[r2SCAN+rVV10] 3C-SiC(001)-2×1 with H on all other surface sites, reaction SiCl4(g) → SiCl3* + Cl* (dissociative adsorption) at the two atoms of one dimer (bare Si and bare Si), periodic surface cell, 1.52 nm²: interatomic distance of the newly created Si-Si bond in the reaction product = 2.43 Å, product-state bond length of the newly formed Cl–Si bond = 2.06 Å